Formula & Symmetry & Theory & Remark & E$_{f}$ [eV atom⁻¹] \\
\hline
scandium sulfide Sc$_{3}$S$_{2}$ & R-3m & r²SCAN-L & doubtful: it includes the strain energy of another functional's geometry & -1.6 \\
intermetallic Co$_{3}$Ag$_{3}$Cu$_{2}$ & R3m & PET-OMat-S (machine-learned potential) & - & 0.2 \\
Nb4GaGe & P4/mcc & optB88-vdW & doubtful: it includes the strain energy of another functional's geometry & -0.2 \\
Y$_{6}$Ir$_{3}$Co$_{2}$NiZn$_{3}$ & Imm2 & r2SCAN & - & -0.6 \\
Ni3GeSi2 & P21/m & r2SCAN & - & -0.3 \\
SnSi$_{3}$C & R3m & r2SCAN & - & 0.5 \\
intermetallic Ag$_{5}$Cu & Amm2 & PET-MAD-S 1.6 (machine-learned potential) & - & 0.1 \\
ruthenium nickel germanide Ru$_{4}$NiGe$_{5}$ & C2/m & PET-OMat-S (machine-learned potential) & - & -0.1 \\
TbH$_{2}$O$_{2}$Cl & P2$_{1}$/m & PBEsol & not the ground state & -2.1 \\
LiBaBiCl6 & P312 & r2SCAN & - & -1.9 \\
Cu$_{2}$Bi$_{2}$HfO$_{4}$SeS & Cmcm & r2SCAN & - & -1.6 \\
intermetallic MgAlScCd & I4/mmm & PBEsol & - & -0.2 \\